First-principles data

formula	system	functional	remark	result
α-cristobalite SiO2(101) with 4.9 single silanols per nm²	reaction Hf-O-H* + SiMe3(NMe2) → Hf-O-SiMe3* + HNMe2 (next cycle's ligand exchange; following O-H* + HfCl4 → O-HfCl3* + HCl and then O-HfCl3* + H2O → O-HfCl2(OH)* + HCl and then O-HfCl2(OH)* + H2O → O-HfCl(OH)2* + HCl and then O-HfCl(OH)2* + H2O → O-Hf(OH)3* + HCl; the grafted Hf is bonded to one O and one OH of the surface), 1.63 nm² cell	RPBE//r²SCAN+rVV10	r2SCAN+rVV10 missed its lab check on barriers; the barrier may be largely the molecule's release from another site	activation barrier (from the adsorbed state) 0.46 eV; transition-state energy (relative to the separated reactants) 0.69 eV; reverse barrier (from the adsorbed products) 1.14 eV; overall barrier (largest rise from any state to a later one, desorption included) 0.69 eV
amorphous Si3N4 with 4.3 NH2 and 4.3 NH per nm²	reaction RuO4 → RuO4* (in which the surface's Si-N bond parts) at a full inhibitor layer of pivalic acid (bound by tBuCOOH + NH2* → C5H9O2* + NH3; 3.4 per nm²), 1.16 nm² cell	r²SCAN+rVV10	not checked against measurements; a structure isn't fully relaxed; from a constrained structure, not a true saddle; its edge-sharing tetrahedra may be unusually reactive; its electronic state is in doubt; one patch of a glass that a learned potential made; other bonds change too; the slab has a lower form	activation barrier (from the adsorbed state) 3.85 eV